We ran HISS on V_O with added S near the a-SiO<sub>2</sub>/a-InGaZnO<sub>4</sub> interface (model 2) (1.2 Å into the a-InGaZnO<sub>4</sub> from interface 1) (remark: one site in one model; includes a wider rearrangement of the stack; its depth differs with its charge; the same calculation in HSE06 missed its lab check) and found that its transition level above valence band of amorphous InGaZnO4 (+2/0) is 1.99 eV.
We ran TASK on an O vacancy plus added NH near the interface between amorphous Al<sub>2</sub>O<sub>3</sub> and the amorphous InGaZnO<sub>4</sub> beneath it (0.2 Å into the a-InGaZnO<sub>4</sub> from interface 1) (remark: one site in one model; one charge is only metastable; the glass itself may hold the carrier; the same calculation in HSE06 missed its lab check) and found that its transition level above valence band of amorphous InGaZnO4 (+1/0) is -0.10 eV.